Simulation summary

TiN (100), bare, reaction [C2H5O]* + Mo(cht)(CO)3 → [C2H5O]Mo(cht)(CO)2* + CO (Mo(cht)(CO)3 = tricarbonyl(cycloheptatriene)molybdenum) at a full inhibitor layer of ethanol (bound by EtOH → C2H5O* + ½ H2; 6.7 per nm²), 1.78 nm² surface unit cell | optB88-vdW//r2SCAN+rVV10 (remark: not checked against measurements; from a constrained structure, not a true saddle) | ETS − E(separated reactants): 4.27 eV
methylated amorphous SiO2 (a model of SiOCH), with 2.8 Si-CH3 and 1.4 OH per nm², carrying the product of O-H* + Mo(PhEt)2 → O-Mo(PhEt)(PhEt·H)*, reaction Mo(PhEt)(PhEt·H)* + H2 → Mo(PhEt·H)(H2)* + PhEt (with the co-reactant's H-H bond parted), 1.45 nm² cell, gas at 10 Pa | transition-state theory on HSE06-D3(BJ)//r2SCAN+rVV10 (remark: not checked against measurements; a lower path may exist; an approximate top, which may be no true saddle; its electronic state is in doubt; one patch of a glass that a learned potential made; the precursor's own reaction is doubtful; the slab may have a lower form; with estimated vibrations) | log k (base 10, k in s⁻¹) for the surface reaction from the adsorbed state at 250 °C: 0.3